DFT results

| Compound | Case | Theory | Remark | Result |
|---|---|---|---|---|
| wurtzite AlN with Mg on 8.33% of the cation sites and Hf on 8.33% of the cation sites | (0001) film at +1% biaxial strain, one quasi-random Al40Mg4Hf4N48 cell | LDA | not checked against measurements | longitudinal sound speed along c at open circuit 8.75 km/s |
| the reaction cyclo[C(C(C)(CH2))CH(O)CHC(C)CHCH]* + O* → cyclo[C(C(C)(CH2))CH(O)CC(C)CHCH]* + OH* on Ru(0001) | - | harmonic transition-state theory on rev-vdW-DF2 | this method missed its lab check on barriers | log10 of the forward rate constant in s⁻¹ (200 °C, per site at unit coverages) -9.0; log10 of the forward rate constant in s⁻¹ (300 °C, per site at unit coverages) -5.0; log10 of the forward rate constant in s⁻¹ (400 °C, per site at unit coverages) -2.2; log10 of the backward rate constant in s⁻¹ (300 °C, per site at unit coverages) 7.8 |
| unsupported 5-cation-layer (111) slab cleaved from ferroelectric o-HfO2 (Pca21) | polar axis c, with 1 × (O²⁻ added on the positive face and O²⁻ taken off on the negative face) per 45 Å² cell | one-shot HSE06 on r2SCAN+rVV10 orbitals and geometries | not checked against measurements | energy of the crystal that it was cut from relative to the bulk monoclinic (P21/c) phase 71.9 meV per cation; change in ionisation energy from the bare film (from the bulk band edge, mean of both faces) -0.96 eV |
| hydroxylated α-cristobalite SiO2(101) (single silanols, 4.9 OH/nm²) | band of the Si-O stretch of OH bonded to Si (mixed with the motion of the slab's own bonds; bend of OH bonded to Si; one mode per cell) at the reacting site before the step O-HfCl3* + NH3 → O-HfCl2(NH2)* + HCl (earlier: HfCl4 binds at O-H and loses Cl as HCl), 1.6 nm² cell | r2SCAN+rVV10 | - | mean length of the stretching bonds 1.619 Å; Cartesian force constant between the bond's two atoms (along the bond) 27.7 eV/Å²; share of the named motion in the band 47 % |